## rhombohedral Bi3GaAg3S8 (R-3m), neutral antisite Ga on the S sublattice (Ga_S) (5-fold site), 30-atom cell
DFT-r2SCAN results
average outward displacement of the defect's nearest neighbors: 0.012 Å
largest host-atom relaxation distance: 0.695 Å

## tetragonal NiLaCa2Ba (P4/mmm), neutral antisite La on the Ba sublattice (La_Ba), 30-atom cell
DFT-r2SCAN results
average outward displacement of the defect's nearest neighbors: -0.079 Å
largest host-atom relaxation distance: 0.153 Å

## Al4ZrTiO10 (Amm2), neutral O vacancy (next to 2 Al and 2 Ti), 48-atom cell
DFT-HSE06 results
average outward displacement of the defect's nearest neighbors: 0.023 Å
largest host-atom relaxation distance: 0.090 Å

## monoclinic SnSi7C2 (Cm), neutral Si vacancy (V_Si) (site 4 of 7), 30-atom cell
DFT-r2SCAN results
remark: doubtful: the result may have an error that comes from the set-up or the analysis
average outward displacement of the defect's nearest neighbors: 0.245 Å

## orthorhombic Ti5W3Si8 (Pmm2), neutral Ti vacancy (V_Ti) (site 3 of 3), 32-atom cell
DFT-r2SCAN results
average outward displacement of the defect's nearest neighbors: -0.081 Å
largest host-atom relaxation distance: 0.184 Å

## L10 IrTa, neutral Ta vacancy (V_Ta), 32-atom cell
DFT-r2SCAN results
average outward displacement of the defect's nearest neighbors: -0.079 Å
largest host-atom relaxation distance: 0.282 Å

## rhombohedral Zn3RuLa2 (R-3m), neutral Ru vacancy (V_Ru), 24-atom cell
DFT-r2SCAN results
average outward displacement of the defect's nearest neighbors: 0.031 Å
largest host-atom relaxation distance: 0.114 Å

## orthorhombic Ni2SrSi (Pmmn), neutral antisite Si on the Ni sublattice (Si_Ni), 32-atom cell
DFT-r2SCAN results
average outward displacement of the defect's nearest neighbors: -0.004 Å
largest host-atom relaxation distance: 0.173 Å

## rhombohedral Bi2AsTe (R-3m), neutral Bi vacancy (V_Bi), 32-atom cell
DFT-r2SCAN results
average outward displacement of the defect's nearest neighbors: 0.043 Å
largest host-atom relaxation distance: 0.212 Å

## monoclinic Zn2Mg2S3Se (Pm), neutral S vacancy (V_S) (site 3 of 3), 32-atom cell
DFT-r2SCAN results
average outward displacement of the defect's nearest neighbors: -0.275 Å
largest host-atom relaxation distance: 0.641 Å

## cubic CuNi4Ti (F-43m), neutral Cu vacancy (V_Cu), 24-atom cell
DFT-r2SCAN results
average outward displacement of the defect's nearest neighbors: 0.000 Å
largest host-atom relaxation distance: 0.028 Å

## trigonal Sn4Ge5Si7 (P3m1), neutral Si vacancy (V_Si) (site 2 of 7), 48-atom cell
DFT-r2SCAN results
average outward displacement of the defect's nearest neighbors: -0.575 Å
largest host-atom relaxation distance: 1.791 Å

## orthorhombic Pt3Fe3V2 (Pmmm), neutral antisite vanadium on the Fe sublattice (site 1 of 3), 32-atom cell
DFT-r2SCAN results
remark: doubtful
average outward displacement of the defect's nearest neighbors: 0.026 Å
largest host-atom relaxation distance: 0.077 Å

## Pb2SnBr6 (R-3m), neutral Sn vacancy, 36-atom cell
r2SCAN+rVV10 results
average outward displacement of the defect's nearest neighbors: 0.027 Å
largest host-atom relaxation distance: 0.475 Å

## tetragonal NiCo4Si5 (P4/m), neutral antisite Si on the Co sublattice (Si_Co), 30-atom cell
DFT-r2SCAN results
remark: doubtful: the result may have an error that comes from the set-up or the analysis
average outward displacement of the defect's nearest neighbors: 0.026 Å

## trigonal Sn2Ca6O (P-3m1), neutral antisite Sn on the Ca sublattice (Sn_Ca), 27-atom cell
DFT-r2SCAN results
average outward displacement of the defect's nearest neighbors: 0.209 Å
largest host-atom relaxation distance: 0.420 Å